Simulation summary

LDA run on Ga3Al2PSb4 (R3m), -2.4% uniaxial strain along [11-20] finished: electronic density of states near the Fermi level (within about 0.2 eV) = 0.027 states/eV per atom
r²SCAN run on NaP3O8 (C2/m) finished: cell volume per atom = 11 Å³ per atom